Calculated properties

| formula | symmetry | method | result |
|---|---|---|---|
| K₄RuO₅ | C2 | HSE | calculated direct band gap 2.69 eV |
| SrTiF6 | R-3m | r²SCAN | hole effective mass in the ab plane 2.1 m_e; m*_h,∥c 11 m_e |